[DFT (LDA)] MnTi2SnO6 (R3), +2% biaxial strain in the (0001) plane: net magnetic moment = 0.50 μB/atom
[DFT-PBE] AuInS3 (C2/c), (100)-plane biaxial strain: -1.2%: mean electron effective mass = 0.59 m_e